- anatase titanium(IV) oxide, H-Y pair (H_i–Y_Ti), charge 0, C1 but nearly Cs symmetry, local vibrational mode: the highest of 2, mainly a stretch of O-H: DFT (r2SCAN) H→D isotope shift of the defect's harmonic vibrational frequency -992.0 1/cm, H/D wavenumber ratio in the harmonic approximation on deuteration of the defect 1.375, harmonic wavenumber shift Δν for ¹⁸O-for-¹⁶O substitution at one oxygen atom 0.97 Å from the defect's hydrogen -11.4 1/cm
- monoclinic ZrO2 (P21/c), La on Zr's site next to Si on Zr's site, charge -1, C1 symmetry, local vibrational mode: the highest of 3, mainly a stretch of O-Si: DFT (r2SCAN) (remark: its lab check passed, but had no case like this) isotopic shift Δν in the harmonic approximation (³⁰Si relative to ²⁸Si at the Si atom of the defect) -5.8 1/cm, harmonic wavenumber shift Δν for ¹⁸O-for-¹⁶O substitution at one oxygen atom 1.62 Å from the defect's silicon -37.8 1/cm
- zincite (zinc monoxide), vacancy-S pair (Vac_Zn–S_O), charge -2, Cs symmetry, local vibrational mode: the highest of 4 found about its light atoms, in a phonon gap: DFT (r2SCAN) (remark: its lab check passed, but had no case like this) Δω_harm (³²S → ³⁴S, defect S atom) -7.1 1/cm
- cubic aluminium arsenide, O replacing As (O_As), charge -1, Cs symmetry, local vibrational mode: the 3rd highest of 8, mostly of atoms other than the defect's O, in a phonon gap: DFT (r2SCAN) (remark: its lab check passed, but had no case like this) Δω_harm (¹⁶O → ¹⁸O at the defect O) -1.6 1/cm
- rhombohedral lanthanum aluminium oxide (No. 167), H-Mg pair (H_i–Mg_Al), charge 0, C1 symmetry, local vibrational mode: the 4th highest of 4, mostly of atoms other than the defect's H and Mg: DFT (r2SCAN) (remark: its lab check passed, but had no case like this; may depend on the cell's size and k-points; may lie within the host's longitudinal optical band) harmonic isotopic frequency shift on replacing ²⁴Mg with ²⁶Mg at the defect's Mg site -1.0 1/cm
- zinc-blende GaAs (F-43m), B on Ga's site next to O on As's site, charge +1, Cs symmetry, local vibrational mode: the highest of 4, mainly a stretch of O-B: DFT (r2SCAN) (remark: the structure may be metastable in r2SCAN) Δω_harm (¹⁶O → ¹⁸O at the defect O) -28.4 1/cm, harmonic vibrational frequency shift on substituting ¹⁰B for the defect's ¹¹B 38.5 1/cm
- molybdenite (moly disulfide) (No. 194), Ti-N pair (Ti_Mo–N_S), 2H polytype, at the measured lattice, charge -1, Cs symmetry, local vibrational mode: the 5th highest of 5, mostly of atoms other than the defect's N, in a phonon gap: DFT (r2SCAN) (remark: its lab check passed, but had no case like this) isotope shift of the harmonic wavenumber (³⁴S in place of ³²S at a nearby S) -2.9 cm-1
- cubic scandium sesquioxide, N-Mg pair (N_O–Mg_Sc), charge +3, C1 symmetry, local vibrational mode: the 2nd highest of 2, an asymmetric O-N-O stretch: DFT (r2SCAN) (remark: its lab check passed, but had no case like this) harmonic wavenumber shift Δν for ¹⁵N-for-¹⁴N substitution at the defect's nitrogen atom -17.6 1/cm, harmonic wavenumber shift Δν for ¹⁸O-for-¹⁶O substitution at one oxygen atom 1.39 Å from the defect's nitrogen -15.0 1/cm
- beta-carborundum, H-N pair (H_i–N_C), 3C polytype, charge 0, C2v symmetry, local vibrational mode: the 3rd highest of 4: DFT (r2SCAN) H→D isotope shift of the defect's harmonic vibrational frequency -347.5 1/cm, H/D wavenumber ratio in the harmonic approximation on deuteration of the defect 1.340
- zinc-blende SiGe (F-43m), B on Ge's site next to interstitial O, an ordered alloy, charge -1, Cs symmetry, local vibrational mode: the 9th highest of 11, in a phonon gap: DFT (r2SCAN) (remark: its lab check passed, but had no case like this) harmonic vibrational frequency shift on substituting ¹⁰B for the defect's ¹¹B 1.5 1/cm
- hexagonal La2O3 (P-3m1), interstitial O next to interstitial O, charge -2, at a 6-fold site of O, C1 symmetry, local vibrational mode: the 2nd highest of 6, mostly of atoms other than the defect's O and O: DFT (r2SCAN) (remark: its lab check passed, but had no case like this) change in harmonic vibrational wavenumber when oxygen-18 replaces both oxygen-16 atoms of the defect -0.5 1/cm
- wurtzite gallium mononitride (No. 186), Li-In pair (Li_Ga–In_Ga), charge -2, Cs symmetry, local vibrational mode: the 6th highest of 9, mostly of atoms other than the defect's Li, in a phonon gap: DFT (r2SCAN) (remark: its lab check passed, but had no case like this) change in harmonic vibrational wavenumber on substituting ⁶Li for ⁷Li in the defect 1.0 1/cm